{"formula": "WFe2Ni", "sg": "I-4m2", "case": "(100) surface, 5.4 Å film", "xc": "PBEsol+DMFT", "computed band gap [eV]": 0.00}